DFT results

the RbY3S4 (01-18) surface (space group R-3m) was studied in r²SCAN+rVV10, where its surface energy equals 0.65 J m⁻².

Within r²SCAN, the spinel cadmium chromium selenide (311) surface is found to have a surface energy of 0.75 J m⁻².

Within r²SCAN+rVV10, the α-tellurium dioxide (201) surface is found to have a surface energy of 0.65 J m⁻².

Within r²SCAN+rVV10, the (-221) face of ZrBr2 (zirconium dibromide) (space group P-1) is found to have a surface energy of 0.28 J m⁻².

Within r²SCAN, the CaGdPt2 (102) surface (space group P4/mmm) is found to have a surface energy of 0.99 J m⁻².

the MnFe3Si4 (3-1-21) surface (space group R3) was studied in r²SCAN, where its surface energy equals 2.01 J m⁻².

Within r²SCAN, the (10-10) surface of Mg2CoNi3 (space group P63/mmc) is found to have a surface energy of 1.62 J m⁻².

The (130) surface of Ba3Pt7Au8 (space group Cmmm) was studied in r²SCAN, where its surface energy equals 1.20 J m⁻².

the alpha-quartz beryllium fluoride (11-22) surface (space group P3121) was studied in r²SCAN+rVV10, where its surface energy equals 0.90 J m⁻².

Within r²SCAN, the Na2Ba2YB3N6 (001) surface (space group Fmmm) (remark: may be polar) is found to have a surface energy of 1.26 J m⁻².

the wadeite-type potassium tetrasilicate (10-11) surface was studied in r²SCAN, where its surface energy equals 1.30 J m⁻².

The (01-12) surface of Sc2ZrRe5 (space group R-3m) was studied in r²SCAN, where its surface energy equals 2.72 J m⁻².

Within r²SCAN, the La5Al3Ti3O18 (-211) surface (space group P-1) is found to have a surface energy of 1.32 J m⁻².

the CdGa7Al7PbAs16 (221) surface (space group C2) was studied in r²SCAN, where its surface energy equals 0.73 J m⁻².

the Ca3Mg5F16 (411) surface (space group P2/c) was studied in r²SCAN+rVV10, where its surface energy equals 0.79 J m⁻².

Within r²SCAN, the NaSr6O6F (3-2-12) surface (space group R-3) is found to have a surface energy of 0.58 J m⁻².